DFT results

| Crystal | Space group | Functional | Result |
|---|---|---|---|
| Nb<sub>6</sub>CuGa intermetallic | Pm-3, #200 | DFT (r2SCAN) | Nb–Nb nearest-neighbor distance 2.53 Å; d<sub>NN</sub>(Nb–Cu) 2.86 Å; d<sub>NN</sub>(Nb–Ga) 2.88 Å |
| YScPdCu intermetallic | F-43m, #216 | DFT (r2SCAN) | mean Bader charge on yttrium atoms 1.61 e; mean Bader charge on scandium atoms 1.52 e; mean Bader charge on palladium atoms -1.88 e; mean Bader charge on copper atoms -1.25 e |
| intermetallic YMn₄Ga₄Al₄ | I4/mmm | DFT (r2SCAN) | m(Y) -0.13 μ_B; m(Mn) 2.93 μ_B; m(Ga) -0.06 μ_B; m(Al) -0.08 μ_B |
| (NO2)BF4 | P21/c | r2SCAN+rVV10 | average atomic basin volume of boron from Bader analysis 1.0 Å3; average atomic basin volume of nitrogen from Bader analysis 6.0 Å3; average atomic basin volume of oxygen from Bader analysis 13.1 Å3; average atomic basin volume of fluorine from Bader analysis 15.2 Å3 |
| magnesium hafnium chloride MgHfCl<sub>6</sub> | P-31c, #163 | r2SCAN+rVV10 shifted to the HSE06 gap | refractive index in the long-wavelength limit 1.82; ion-clamped dielectric constant 3.30; RI at 589 nm 1.85; optical birefringence (λ → ∞) 0.020; birefringence at 589 nm 0.021; Abbe value 33 |
| lanthanum aluminum telluride LaAlTe<sub>3</sub> | C2/m, #12 | r2SCAN with spin–orbit coupling | valence-band spin splitting 0.00 meV; linear spin-splitting coefficient for holes 0.00 eV Å; conduction-band spin splitting 0.00 meV; conduction-band spin-splitting constant α 0.00 eV Å |
| Ta3NbMoS10 | R3m | r2SCAN+rVV10 | N(E<sub>F</sub>) 0.12 per eV per atom |
| La<sub>3</sub>Ge<sub>2</sub>S<sub>8</sub>I | C2/c, #15 | r2SCAN+rVV10 | d<sub>NN</sub>(Ge–S) 2.19 Å; d<sub>NN</sub>(La–S) 2.93 Å; d<sub>NN</sub>(La–I) 3.33 Å |
| ordered Y<sub>2</sub>Mg<sub>0.5</sub>Zn<sub>0.5</sub>Al | R-3m, #166 | DFT (r2SCAN) | K<sub>0</sub> 62 GPa |
| potassium chromium vanadium chloride KCrVCl<sub>6</sub> | P-31c, #163 | r2SCAN+U+rVV10 | K/G 2.09; speed of longitudinal sound waves 3.96 km/s; shear wave velocity 2.14 km/s; average sound velocity 2.39 km/s; θ<sub>Debye</sub> 240 K; amorphous limit of the lattice thermal conductivity 0.52 W/mK |
| CaAg2SnS4 | I222 | DFT (r2SCAN) | n-type DOS effective mass 0.36 m₀; N<sub>c</sub> at 300 K 5.5e+18 cm^-3; energy separation between the two lowest conduction bands 1.00 eV; m<sub>h</sub>* 0.47 m₀; hole density-of-states effective mass 0.56 m₀; valence-band effective DOS at 300 K 1e+19 cm^-3 |
| In<sub>12</sub>Sn<sub>2</sub>Bi<sub>7</sub> intermetallic | P-6, #174 | r2SCAN+rVV10 | N(E<sub>F</sub>) 0.45 per eV per atom |
| La5RuPb3 | P63/mcm | DFT (r2SCAN) | average atomic basin volume of lanthanum from Bader analysis 26.2 Å3; average atomic basin volume of ruthenium from Bader analysis 28.5 Å3; average atomic basin volume of lead from Bader analysis 44.5 Å3 |
| CuPtSbO₆ | P3̄1c | DFT (r2SCAN) | volume per atom 10.9 Å³ per atom |
| layered lithium chromite | R-3m, #166 | r2SCAN+U | hole eff. mass (ab plane) 3.5 m₀; effective mass of holes in the c direction 4.1 m₀ |
| Ba<sub>3</sub>Sr<sub>2</sub>Au<sub>4</sub>Zn<sub>2</sub> intermetallic | P-3m1, #164 | r2SCAN+rVV10 | unsigned quadrupole coupling constant (QCC) of Zn 23.5 MHz; max. NQR freq. (Zn) 7.04 MHz |
| strontium tantalum oxide SrTa<sub>4</sub>O<sub>11</sub> | P6<sub>3</sub>22, #182 | DFT (r2SCAN) | elastic tensor component C<sub>11</sub> 213 GPa; elastic tensor component C<sub>12</sub> 206 GPa; elastic tensor component C<sub>13</sub> 117 GPa; elastic tensor component C<sub>33</sub> 400 GPa; elastic tensor component C<sub>44</sub> 96.5 GPa |
| K<sub>3</sub>SbSe<sub>3</sub> | P2<sub>1</sub>3, #198 | hybrid DFT (HSE06) | calculated bandgap 3.10 eV |
| Fe<sub>6</sub>OF<sub>11</sub> | P1, #1 | r2SCAN+U | energy separation to the next valence band of the same spin 0.20 eV; absolute VBM↑–VBM↓ separation 0.02 eV |
| ordered K<sub>2</sub>AgAs<sub>0.5</sub>P<sub>0.5</sub> | Amm2, #38 | r2SCAN+rVV10 | formation energy per atom -0.46 eV per atom |
| Hf4AlC2O | P-6m2 | DFT (r2SCAN) | mean Bader charge on hafnium atoms 1.71 e; mean Bader charge on aluminum atoms -0.86 e; mean Bader charge on carbon atoms -2.26 e; mean Bader charge on oxygen atoms -1.47 e |
| potassium scandium zirconium sulfide K<sub>3</sub>Sc<sub>3</sub>ZrS<sub>8</sub> | R-3m, #166 | r2SCAN shifted to the HSE06 gap | refractive index in the long-wavelength limit 2.31; ion-clamped dielectric constant 5.35; RI at 589 nm 2.49; optical birefringence (λ → ∞) 0.206; birefringence at 589 nm 0.299; direct-transition absorption onset at α = 1 × 10⁴ cm⁻¹ 2.70 eV |
| CeO | Fm-3m | r2SCAN+U | colour parameter L* 75; a* (CIELAB colour) 7; CIELAB b* -6; chroma C* 9 |
| thorium osmium chloride Th<sub>6</sub>OsCl<sub>15</sub> | Im-3m, #229 | hybrid DFT (HSE06) | calculated energy gap for one spin direction 1.73 eV |
| MgMoF5 | C2/c | hybrid DFT (HSE06) | magnitude of the largest Mo magnetic moment within atomic spheres 1.71 μ_B |
| tantalum carbide Ta<sub>4</sub>C<sub>3</sub> | C2/m, #12 | DFT (r2SCAN) | colour parameter L* 78; a* (CIELAB colour) 0.00; CIELAB b* 5; chroma C* 5 |
| lanthanum magnesium iridium germanide La<sub>2</sub>MgIr<sub>4</sub>Ge<sub>3</sub> | P-4m2, #115 | DFT (r2SCAN) | colour parameter L* 75; a* (CIELAB colour) -4; CIELAB b* 0.00; chroma C* 4 |
| CaMg<sub>3</sub>Ag<sub>2</sub> intermetallic | P6/mmm, #191 | DFT (r2SCAN) | shear elastic modulus 24.4 GPa; Young's modulus E 62.3 GPa; Poisson's ratio 0.28; volumetric mass density 3.98 g cm⁻³; B 45.3 GPa; universal anisotropic index 0.27 |
| Y<sub>8</sub>GeAs<sub>3</sub>Te<sub>4</sub> | R-3m, #166 | r2SCAN+rVV10 | K<sub>0</sub> 73 GPa |
| Mg4HgS5 | R3m | r2SCAN with spin–orbit coupling | valence-band spin splitting 12 meV; linear spin-splitting coefficient for holes 0.35 eV Å; conduction-band spin splitting 0.00 meV; conduction-band spin-splitting constant α 0.08 eV Å |
| C<sub>4</sub>H<sub>12</sub>F<sub>2</sub>Ga<sub>2</sub>N<sub>2</sub>O<sub>8</sub>P<sub>2</sub> | P-1, #2 | r2SCAN+rVV10 | principal EFG component V<sub>zz</sub> at the N site -2.14 ×10²¹ V/m²; asymmetry parameter of the electric field gradient at N 0.89; unsigned quadrupole coupling constant (QCC) of N 1.06 MHz; max. NQR freq. (N) 1.03 MHz; principal EFG component V<sub>zz</sub> at the Ga site -2.37 ×10²¹ V/m²; asymmetry parameter of the electric field gradient at Ga 0.53 |
| La<sub>2</sub>Au<sub>3</sub>ZnGa<sub>4</sub> intermetallic | P-4m2, #115 | DFT (r2SCAN) | ε<sub>2</sub>^inter(3 eV) 10; ε<sub>2</sub>^inter(5 eV) 7.4 |